Computed values

Crystal	Symmetry	System	Functional	Remark	Result
Hg₃Cd₅Te₈	Cm	point defect Al_{Hg} (site 3 of 3), 1-in-9 replacement	r2SCAN meta-GGA	-	calculated gap between filled and empty levels 0.000 eV
Al₅Ni₂Ti	P2/m	point defect Ga_{Al} (site 3 of 4), 1-in-20 replacement	r²SCAN+rVV10	doubtful: it includes the strain energy of another functional's geometry	substitution energy 0.16 eV
Ga₂Ni₂Sr(100) surface	P4/nmm	6.3 Å slab	HSE06 hybrid DFT	-	density of states within about 0.2 eV of the Fermi level 0.370 states/eV per atom
MgIrPtZn	F-43m	Ag substituting for Pt, 1 in 8	r2SCAN meta-GGA	-	density of states within about 0.4 eV of the Fermi level 0.266 states/eV per atom
Sc3CuZn3Si2	P-62m	-	DFT (PBEsol)	-	volume 15.8 Å³ per atom
Mo₄Zr	I4/m	-	HSE06 hybrid DFT	-	calculated band gap 0.00 eV
HfZrZn4	Immm	(100) surface, 8.5 Å film	OFR2	-	density of states within about 0.2 eV of the Fermi level 1.065 states/eV per atom
WSi	-	(101) slab, ca. 11 Å thick, outermost silicon exchanged for carbon	HSE06 hybrid DFT	-	work function 4.99 eV
InCuPdRh	F4̄3m	-	HSE06 hybrid DFT	-	formation energy -0.49 eV per atom
Ag4AuSnBiSb	I212121	-	PET-MAD-S 1.6 (machine-learned potential)	doubtful: the cell and its end members may not have kept one structure	energy of mixing from Ag4AuSnSb2 and Ag4AuSnBi2 in the P-4m2 structure 3.118 meV/atom
Ru₅VTa₂(100) surface	Pbam	13.3 Å slab	BEEF-vdW	-	work function 4.29 eV
ZnCuHf(112̄0) surface	P6̄m2	6.4 Å slab	TASK	-	work function 4.21 eV